CuAlSeS (space group Cc) was studied in GW (G0W0 from r2SCAN), where its calculated E_g (direct) equals 2.87 eV, its calculated electronic band gap E_g with SOC included equals 2.86 eV and its calculated SOC-corrected minimum direct gap equals 2.86 eV.